crystal & symmetry & case & method & remark & electron affinity χ [eV] & measured \\
\hline
monoclinic AuKCl₂ & C2/m, No. 12 & (100) surface, slab thickness = 12.2 Å & HISS & - & 2.1 & - \\
PuBr3-type neodymium tribromide & - & sheet, thickness 1 layer & mTASK & - & 6.4 & - \\
Ca4AuSnN2 & Amm2 & (110) surface, 5.7 Å film & PBEsol & - & 2.5 & - \\
monoclinic NaAgF$_2$ & No. 12 & (100) slab, 8.2 Å thick layer & PBEsol & - & 3.8 & - \\
In2Ga2BAs5 & I-4m2 & (100) surface, 7.9 Å film & r²SCAN & - & 4.4 & - \\
tetragonal CaMgP & No. 139 & (100) slab, 4.1 Å thick layer & HSE06 & - & 2.4 & - \\
Pb4CdS3Se2 & R3m & (11-20) surface, 8.3 Å film & PBEsol & - & 3.5 & - \\
rhombohedral AlB$_3$As$_4$ & No. 160 & (11-20) slab, 7.0 Å thick layer & r²SCAN & - & 4.5 & - \\
orthorhombic Pb$_3$Sn$_2$Se$_5$ & No. 71 & (100) slab, 8.5 Å thick layer & GAM & - & 3.4 & - \\
tetragonal AgCd$_2$AlS$_4$ & No. 121 & (100) slab, 14.3 Å thick layer & LDA & - & 5.3 & - \\
tetragonal LiMgBN$_2$ & No. 119 & (100) slab, 11.3 Å thick layer & revTPSS & - & 2.0 & - \\
In$_5$GaTeSe$_5$ & - & neutral Te-on-Se antisite (TeSe) (site 2 of 5) in a sheet, 36-atom supercell & BEEF-vdW & - & 4.5 & - \\
orthorhombic potassium difluorodioxoiodate & No. 29 & (100) slab, 12.4 Å thick layer & mBEEF & - & 1.9 & - \\
monoclinic Cu$_2$HgGeSSe$_3$ & No. 8 & (010) slab, 12.1 Å thick layer & HSE12s & - & 4.8 & - \\
monoclinic Ga$_2$Al$_2$NP$_3$ & No. 8 & (010) slab, 3.7 Å thick layer & HSE06 & - & 3.2 & - \\
tetragonal Ag$_2$InGaTe$_4$ & No. 121 & (100) slab, 15.7 Å thick layer & r²SCAN & - & 4.1 & - \\
RbKCdO2 & I4mm & (110) surface, 11.3 Å film & WC & - & 1.9 & - \\
Sc3AlN4 & Pmmn & (010) surface, 11.1 Å film & vdW-DF-C09 & - & 3.3 & - \\
Pb2SeTe & Pmn21 & (100) surface, 6.8 Å film & WC & - & 4.0 & - \\
CaTiF6 & C2/m & (010) surface, 11.6 Å film & PBEsol & - & 4.8 & - \\
Cu2O & P43212 & (100) surface, 3.7 Å film & HISS & doubtful: a label or description may not fit the structure that was computed & 4.7 & Cu2O (cuprite, Pn-3m): electron affinity = 3.1 eV (300 K, approximate) \\
rhombohedral InAl$_2$B$_2$As$_5$ & No. 160 & (11-20) slab, 5.7 Å thick layer & HISS & - & 4.1 & - \\
orthorhombic Cd$_2$STe & No. 26 & (010) slab, 22.5 Å thick layer & r2SCAN+D3(BJ) & - & 4.4 & - \\
LiInI4O12 & P-1 & sheet, 1 layer & r2SCAN+D3(BJ) & - & 3.5 & - \\